First-principles data

formula, symmetry, system, method, remark, result
Pt2Au3Ag2(1 0 0), #12, slab thickness = 9.5 Å, r²SCAN+SOC, doubtful: it includes the strain energy of another functional's geometry, surface energy per unit area 1.33 J/m2
Co2N, -, "thin (100)-oriented layer, ~8 Å thick, outermost Co replaced by Ir", DFT-PBEsol, -, average nearest-neighbor distance 1.883 Å; thickness between the outermost atoms 7.903 Å; substituent–host NN distance in the slab 1.996 Å